Within DFT-PBEsol, Hf1 Lu1 Nb1 O6 [P-31c] is found to have a bulk modulus of 164 GPa.
Within DFT-PBEsol, AlPS2TeSe [P1] (1 + 1 superlattice) is found to have a bulk modulus of 21 GPa.
Be1 C1 N2 [I-4m2] was studied in PET-OMat-S (machine-learned potential), where its bulk modulus equals 118 GPa.
Cd3 Pb1 Te4 [Cm] was studied in DFT-PBEsol, where its bulk modulus equals 29 GPa.
Within DFT-HSE06, Ir2 Si1 [Fm-3m] is found to have a bulk modulus of 283 GPa.
Ti5GaAl4 [P4/mmm] was studied in PET-MAD-S 1.6 (machine-learned potential), where its bulk modulus equals 113 GPa.
Within DFT-PBEsol, ZrPtIn [F-43m] is found to have a bulk modulus of 134 GPa.
Within DFT-PBEsol, La1 Lu1 Mg1 O6 Si1 [R3] is found to have a bulk modulus of 163 GPa.
Within DFT-PBEsol, ordered Sr<sub>0.5</sub>Ca<sub>1.5</sub>Rh<sub>3</sub>Zn [R3m] is found to have a bulk modulus of 114 GPa.
Within SOGGA, Sc2O2ClBr [P4mm] is found to have a bulk modulus of 33 GPa.
K2 S4 Zn1 Zr1 [P2/m] was studied in DFT-PBEsol, where its bulk modulus equals 49 GPa.
ordered Ga<sub>0.25</sub>Al<sub>0.75</sub>P<sub>0.75</sub>As<sub>0.25</sub> [Pm] was studied in DFT-r2SCAN, where its bulk modulus equals 86 GPa.